DFT results

gaseous TiCl4(OMe2)⁻, doublet, anion of: tetrachloro(dimethyl ether)titanium; ωB97X-D3(BJ); largest ∠Cl–Ti–O: 176 degrees